## Mo2Be10C7 (molybdenum beryllium carbide) [No. 166]
r2SCAN meta-GGA results
enthalpy of formation: -0.26 eV per atom